single ruthenium adatom on Cu(100) whose surface layer is a quarter Ag; DFT (PBEsol) (remark: not checked against measurements; the adatom is metastable, as it's lower once it enters or rearranges the surface; the added element's arrangement is assumed); hopping diffusion barrier in the easiest direction: 0.794 eV; barrier for exchange with a surface atom: 0.318 eV
SiO2 on 4H-SiC(11-20), O atom (bonded to 2 Si at 1.62 to 1.64 Å with an angle of 132°; 4.3 Å from the defect's centre; 5.4 Å into the amorphous SiO2 from the interface) at an O vacancy (charge +2; 4.0 Å into the amorphous SiO2 from the interface) in a stack; PBEsol ΔSCF on HSE06 geometries (remark: atoms' shifts narrowly missed their lab check; one small model of the interface; not converged with the cell's size); core-level O 1s binding-energy shift (relative to the same atom without the defect): 1.02 eV; initial-state part of the O 1s shift (relative to the same atom without the defect): 1.07 eV
amorphous SiO2 surface with an OH density of 4.1 nm⁻², tetrakis(dimethylamido)hafnium adsorbed on a full inhibitor layer of trimethoxy(phenyl)silane (bound by SiPh(OMe)3 + H* → SiC8H11O2* + CH4O; 2.1 per nm²), 1.45 nm² supercell, gas pressure 10 Pa; transition-state theory on optB88-vdW//r2SCAN+rVV10 (remark: not checked against measurements; one patch of a glass that a learned potential made; the slab has a lower form; with estimated vibrations); log10 of the equilibrium fractional coverage by the intact molecule, ignoring reactions (250 °C): -5.1
amorphous HfO2 surface with an OH density of 6.7 nm⁻², reaction Hf(NMe2)4 → HfC8H24N4(H)* (in which the surface's O-H bond parts, with what it took from the surface in brackets; Hf(NMe2)4 = tetrakis(dimethylamido)hafnium) at a full inhibitor layer of trichloro(propyl)silane (bound by Si(nPr)Cl3 + H* → SiC3H7Cl2* + HCl; 2.5 per nm²), 1.19 nm² supercell, gas pressure 10 Pa; transition-state theory on HSE06-D3(BJ)//r2SCAN+rVV10 (remark: not checked against measurements; one patch of a glass that a learned potential made; the product can fall back, so it assumes a further step that takes 1 s; with estimated vibrations); log10 of the net rate per site in s⁻¹, ignoring competing reactions (150 °C): -16.0; log10 of the net rate per site in s⁻¹, ignoring competing reactions (250 °C): -16.9; log10 of the net rate per site in s⁻¹, ignoring competing reactions (350 °C): -17.5
nitrogen in-diffusion at Ru(0001), θ_N = 10.5 nm⁻² (6 atoms/cell), least-bound atom, IS: lowest subsurface minimum at depth ≤ 2.15 Å, FS: lowest minimum at depth 2.15–4.3 Å, rest of the adlayer still adsorbed; r2SCAN+rVV10 + harmonic transition-state theory on rescaled rev-vdW-DF2 geometries and vibrations (remark: not checked against measurements); log10 of the rate constant in s⁻¹ (200 °C): -5.3; log10 of the rate constant in s⁻¹ (300 °C): -2.1; log10 of the rate constant in s⁻¹ (400 °C): 0.2
zircon-type hafnium(IV) silicate, silicon antisite on the hafnium site, charge -1, spin 1/2, about C1 symmetry, nucleus: Si with 3 O at 1.74 to 1.78 Å, part of the defect and with the most spin; r2SCAN on HSE06 geometries (remark: the isotropic part lacks core polarization); isotropic ²⁹Si hyperfine coupling a: -2598 MHz; axial ²⁹Si hyperfine coupling b (A∥ = a + 2b): -49.1 MHz
wurtzite AlN co-doped with In (4.17% of cation sites) and Y (4.17% of cation sites), zero external stress, random alloy modelled by one Al44In2Y2N48 SQS, no domain walls; DFT (PBEsol) (remark: not checked against measurements); elastic constant C11: 345 GPa; elastic constant C12: 135 GPa; elastic constant C13: 110 GPa; elastic constant C33: 323 GPa; elastic constant C44: 101 GPa
(110) surface of molybdenum with one adatom, reaction Mo(acac)3* → Mo(acac)3(g) at the added Mo atom (originally bonded to 4 Mo), 1.75 nm² slab cell; rev-vdW-DF2//r2SCAN+rVV10 (remark: not checked against measurements; a state may be metastable); desorption energy of the etch product: 7.13 eV
InGaZnO4 (space group P2/m), N on O's site next to a vacancy of Zn, with its cations ordered, in its lowest form at each charge; DD-r2SCAN (remark: not checked against measurements); relaxation volume (charge -2, Fermi level at the valence band top): 1.5 Å³; relaxation volume (charge -2, Fermi level at the conduction band bottom): -5.9 Å³
β-Ga2O3 (space group C2/m), Li on Ga's site next to Li on Ga's site, in its lowest form at each charge; hybrid DFT (HSE06) (remark: the pair may not be bound; the supercell may bias an open shell's anisotropy; not checked against measurements); slope of the formation energy with tensile biaxial strain in the (001) plane (charge -3, Fermi level at the valence band top): -97 meV/%; slope of the formation energy with tensile strain under uniaxial stress along [100] (charge -3, Fermi level at the valence band top): -27 meV/%
aqueous-phase reaction of HF plus H3O⁺ with the yttrium silicate model cluster Y(OH)2(H2O)–OSi(OH)3 that breaks the Y–O bond, microsolvated by 3 additional H2O, c(preassociated etchant) = 1 mol/L, entering ligand first adds to the metal center; ωB97M-V/C-PCM//B3LYP-D4 (remark: this method missed its lab check; the metal has fewer neighbors than in many solids, so may react far more easily than its film; the metal may hold too few waters; ωB97M-V's barriers on metals are below measured ones; forms with a further bridge, which can be much lower, were left out); Gibbs energy barrier at 25 °C (largest rise from the reactants or any minimum reached first): 72.7 kJ/mol; log10 of the Eyring rate per bond in s⁻¹ (25 °C, 1 mol/L of preassociated etchant): 0.1
Ge on In's site with added H near the interface of amorphous HfO2 on amorphous In3GaZn2O8, 3.3 Å into the amorphous In3GaZn2O8 from interface 1; HISS (remark: one site in one model; one charge is only metastable; the glass itself may hold the carrier; its depth differs with its charge; the same calculation in HSE06 missed its lab check); transition level above valence band of amorphous In3GaZn2O8 (+2/+1): 3.71 eV